Computed values

SevenNet-l3i5 (machine-learned potential) run on TiSn2O6 in P-31m, trigonal, using the ZrSn2O6 cell parameters finished: frequency of the lowest Γ-point optical mode (negative values denote imaginary frequencies) = -124.7 1/cm
r2SCAN run on BaSrBi2S5 in Cm, +3.6% shear strain between [100] and [010] finished: frequency of the lowest Γ-point optical mode (negative values denote imaginary frequencies) = 49.37 1/cm, average high-frequency dielectric constant = 8.331, n_avg (long-wavelength limit, mean over directions) = 2.886
HSE06 run on α-ZrCr2 finished: frequency of the lowest Γ-point optical mode (negative values denote imaginary frequencies) = 191.2 1/cm
HSEsol run on Nb3Pd2 in I4/mmm, tetragonal finished: frequency of the lowest Γ-point optical mode (negative values denote imaginary frequencies) = 86.50 1/cm
PBEsol run on BiGeTe2 in R-3m, rhombohedral finished: frequency of the lowest Γ-point optical mode (negative values denote imaginary frequencies) = 50.24 1/cm
r2SCAN run on zinc-blende magnesium telluride, ε = +2% along [001], all other strain components zero finished: frequency of the lowest Γ-point optical mode (negative values denote imaginary frequencies) = 230.0 1/cm, average high-frequency dielectric constant = 4.949, n_avg (long-wavelength limit, mean over directions) = 2.225, birefringence Δn (ne − no) = 0.008
r2SCAN run on CdPbS2 in P4/mmm, tetragonal finished: frequency of the lowest Γ-point optical mode (negative values denote imaginary frequencies) = 26.22 1/cm
r2SCAN run on K2TeSOF4 in Cm, monoclinic finished: frequency of the lowest Γ-point optical mode (negative values denote imaginary frequencies) = 51.23 1/cm, average high-frequency dielectric constant = 2.332, n_avg (long-wavelength limit, mean over directions) = 1.527
PBEsol run on V2MoO8 in Cmm2, orthorhombic, [100] axis strained uniaxially by +2% finished: frequency of the lowest Γ-point optical mode (negative values denote imaginary frequencies) = -213.9 1/cm
PBEsol run on Ir5RhSi4 in C2/m, monoclinic, +3.6% biaxial strain in (001), no Poisson relaxation finished: frequency of the lowest Γ-point optical mode (negative values denote imaginary frequencies) = 60.77 1/cm
r2SCAN run on SrMg2InSn in I4mm, +5.4% shear strain between [110] and [001] finished: frequency of the lowest Γ-point optical mode (negative values denote imaginary frequencies) = 72.84 1/cm
HSE06 run on PtNi5 in P-6m2, -1.5% biaxial strain in the (0001) plane (remark: doubtful: the run may have ended in a false, metastable or unconverged electronic or spin state) finished: frequency of the lowest Γ-point optical mode (negative values denote imaginary frequencies) = -91.37 1/cm